Calculated properties

crystal, system, theory, radial distance R of the 2 nearest N atoms from Zr [Å], distance from Zr to each of its 3rd to 4th closest N neighbors [Å]
zinc blende boron nitride, "B-site Zr, electrically neutral, paramagnetic with 1 unpaired e⁻", DFT-r2SCAN, 1.91, 1.98